Computed values

zinc titanium nitride (ZnTiN2) (P3m1) by r2SCAN -> cell length a 3.065 Å, c 5.201 Å, crystallographic density Dx 5.543 g/cm3, average nearest-neighbor distance ⟨dNN⟩ 1.981 Å, average distance between Ti and its 6 nearest neighbours 2.090 Å
V4NbC4 (I4/m) by r2SCAN -> cell length a 6.726 Å, c 4.111 Å, crystallographic density Dx 6.156 g/cm3, average nearest-neighbor distance ⟨dNN⟩ 1.983 Å
lead(IV) sulfide (PbS2) (Pnnm) by HSE06 -> cell length a 5.406 Å, length of lattice vector b 7.022 Å, c 4.465 Å, crystallographic density Dx 5.316 g/cm3, average nearest-neighbor distance ⟨dNN⟩ 2.365 Å
ordered In0.2Al0.8P0.8As0.2 (R3m) by r2SCAN -> cell length a 3.960 Å, c 48.57 Å, crystallographic density Dx 3.184 g/cm3, average nearest-neighbor distance ⟨dNN⟩ 2.395 Å